1. polar orthorhombic (Pca21) HfO2 with Ba on 6.25% of the cation sites and W on 6.25% of the cation sites, stress-free, one quasi-random Hf28Ba2W2O64 cell, single domain, axis 1 the long one and 3 along the polarization as counted from fluorite: r²SCAN+rVV10 (remark: not checked against measurements) e33 -1.89 C/m², e31 -2.69 C/m², e32 -1.62 C/m², e15 -0.31 C/m², e24 0.63 C/m²
2. S-substituted polar orthorhombic HfO₂ (Pca2_1) with S on 6.25% of the anion sites, stress-free, Hf32O60S4 cell, single domain, axis 1 the long one and 3 along the polarization as counted from fluorite: DFT (LDA) (remark: not checked against measurements) e33 -1.94 C/m², e31 -0.88 C/m², e32 -1.71 C/m², e15 -0.21 C/m², e24 0.54 C/m²
3. Pr-substituted polar orthorhombic Hf₀.₅Zr₀.₅O₂ with Pr on 12.5% of cation sites and 3.12% of the O sites vacant to compensate it, stress-free, one quasi-random Hf14Zr14Pr4O62 cell, single domain, axis 1 the long one and 3 along the polarization as counted from fluorite: hybrid DFT (HSE06) (remark: not checked against measurements) e33 -0.89 C/m², e31 -0.93 C/m², e32 -1.15 C/m², e15 -0.01 C/m², e24 0.60 C/m²
4. HfO₂ (polar orthorhombic, No. 29) doped with La and V on 9.38% and 9.38% of the cation sites respectively, stress-free, one quasi-random Hf26La3V3O64 cell, single domain, axis 1 the long one and 3 along the polarization as counted from fluorite: DFT (LDA) (remark: not checked against measurements) e33 -2.68 C/m², e31 -5.25 C/m², e32 -3.08 C/m², e15 -0.56 C/m², e24 0.69 C/m²
5. polar orthorhombic (Pca21) Hf0.5Zr0.5O2 with Tb on 6.25% of the cation sites and compensating vacancies on 1.56% of the O sites, stress-free, one quasi-random Hf15Zr15Tb2O63 cell, single domain, axis 1 the long one and 3 along the polarization as counted from fluorite: DFT (PBEsol) (remark: not checked against measurements) e33 -1.37 C/m², e31 -1.26 C/m², e32 -1.52 C/m², e15 -0.19 C/m², e24 0.69 C/m²
6. HfO₂ (polar orthorhombic, No. 29) doped with Sc and V on 3.12% and 3.12% of the cation sites respectively, stress-free, one quasi-random Hf30ScVO64 cell, single domain, axis 1 the long one and 3 along the polarization as counted from fluorite: DFT (r2SCAN) (remark: not checked against measurements) e33 -1.48 C/m², e31 -2.59 C/m², e32 -1.73 C/m², e15 -0.52 C/m², e24 0.59 C/m²
7. polar orthorhombic (Pca21) ZrO2 with Tb on 12.5% of the cation sites and compensating vacancies on 3.12% of the O sites, stress-free, one quasi-random Zr28Tb4O62 cell, single domain, axis 1 the long one and 3 along the polarization as counted from fluorite: r²SCAN+rVV10 (remark: not checked against measurements; a more distorted form of the stress-free polar phase is lower) e33 -1.11 C/m², e31 -0.20 C/m², e32 -1.24 C/m², e15 0.04 C/m², e24 0.82 C/m²
8. ZrO₂ (polar orthorhombic, No. 29) doped with Si and Sn on 3.12% and 3.12% of the cation sites respectively, stress-free, one quasi-random Zr30SiSnO64 cell, single domain, axis 1 the long one and 3 along the polarization as counted from fluorite: DFT (r2SCAN) (remark: not checked against measurements) e33 -1.94 C/m², e31 -2.58 C/m², e32 -2.16 C/m², e15 -0.44 C/m², e24 0.85 C/m²
9. anion-doped polar o-HfO₂ with 3.12% of the anion sites occupied by N and 1.56% of the O sites vacant as charge compensation, (001) film at -2% biaxial strain, Hf32O61N2 cell, single domain, axis 1 the long one and 3 along the polarization as counted from fluorite: DFT (LDA) (remark: not checked against measurements) e33 -0.66 C/m², e31 -0.58 C/m², e32 -1.29 C/m², e15 0.06 C/m², e24 0.82 C/m²
10. ZrO₂ (polar orthorhombic, No. 29) doped with Zn and Mo on 6.25% and 6.25% of the cation sites respectively, stress-free, one quasi-random Zr28Zn2Mo2O64 cell, single domain, axis 1 the long one and 3 along the polarization as counted from fluorite: DFT (r2SCAN) (remark: not checked against measurements) e33 -2.51 C/m², e31 -4.35 C/m², e32 -3.11 C/m², e15 -0.51 C/m², e24 0.70 C/m²
11. Cd-doped wurtzite ZnS with Cd on 4.17% of cation sites, stress-free, one quasi-random Zn46Cd2S48 cell, single domain: DFT (PBEsol) (remark: not checked against measurements) e33 0.18 C/m², e31 -0.16 C/m², e15 -0.10 C/m², e31,f piezoelectric coefficient of a substrate-clamped film -0.22 C/m²
12. wurtzite GaN with Sr on 25% of the cation sites and Si on 25% of the cation sites, stress-free, one quasi-random Ga24Sr12Si12N48 cell, single domain: r²SCAN+rVV10 (remark: not checked against measurements; functionals disagree widely) e33 0.36 C/m²
13. ZrO₂ (polar orthorhombic, No. 29) doped with Ca and Ta on 6.25% and 12.5% of the cation sites respectively, stress-free, one quasi-random Zr26Ta4Ca2O64 cell, single domain, axis 1 the long one and 3 along the polarization as counted from fluorite: DFT (LDA) (remark: not checked against measurements) e33 -1.39 C/m², e31 -1.18 C/m², e32 -1.60 C/m², e15 -0.07 C/m², e24 0.94 C/m²
14. polar orthorhombic (Pca21) HfO2 with Sr on 6.25% of the cation sites and W on 6.25% of the cation sites, stress-free, one quasi-random Hf28Sr2W2O64 cell, single domain, axis 1 the long one and 3 along the polarization as counted from fluorite: DFT (r2SCAN) (remark: not checked against measurements) e33 -1.58 C/m², e31 -2.67 C/m², e32 -1.68 C/m², e15 -0.37 C/m², e24 0.61 C/m²
15. Eu-substituted polar orthorhombic Hf₀.₅Zr₀.₅O₂ with Eu on 12.5% of cation sites and 3.12% of the O sites vacant to compensate it, stress-free, one quasi-random Hf14Zr14Eu4O62 cell, single domain, axis 1 the long one and 3 along the polarization as counted from fluorite: DFT (LDA) (remark: not checked against measurements) e33 -0.98 C/m², e31 0.15 C/m², e32 -1.10 C/m², e15 0.27 C/m², e24 0.88 C/m²
16. La,Sc-codoped polar orthorhombic (Pca2_1) ZrO₂ with La on 6.25% and Sc on 6.25% of the cation sites and compensating vacancies on 3.12% of the O sites, stress-free, one quasi-random Zr28La2Sc2O62 cell, single domain, axis 1 the long one and 3 along the polarization as counted from fluorite: hybrid DFT (HSE06) (remark: not checked against measurements; a more distorted form of the stress-free polar phase is lower) e33 -1.18 C/m², e31 -1.38 C/m², e32 -1.60 C/m², e15 -0.17 C/m², e24 0.53 C/m²
17. polar orthorhombic (Pca21) HfO2 with Sr on 3.12% of the cation sites, compensating vacancies on 1.56% of the O sites and uncompensated vacancies on 1.56% of the O sites, stress-free, one quasi-random Hf31SrO62 cell, single domain, axis 1 the long one and 3 along the polarization as counted from fluorite: DFT (LDA) (remark: not checked against measurements) e33 -1.55 C/m², e31 -1.03 C/m², e32 -1.36 C/m², e15 -0.11 C/m², e24 0.68 C/m²
18. La-substituted polar orthorhombic Hf₀.₂₅Zr₀.₇₅O₂ with La on 6.25% of cation sites and 1.56% of the O sites vacant to compensate it, stress-free, one quasi-random Zr23Hf7La2O63 cell, single domain, axis 1 the long one and 3 along the polarization as counted from fluorite: DFT (LDA) (remark: not checked against measurements) e33 -1.76 C/m², e31 -1.17 C/m², e32 -1.68 C/m², e15 -0.19 C/m², e24 0.69 C/m²
19. Be and Hf co-doped wurtzite GaN (4.17% and 4.17% of cation sites, respectively), stress-free, one quasi-random Ga44Be2Hf2N48 cell, single domain: r²SCAN+rVV10 (remark: not checked against measurements) e33 0.84 C/m², e31 -0.42 C/m², e15 -0.29 C/m², e31,f piezoelectric coefficient of a substrate-clamped film -0.65 C/m²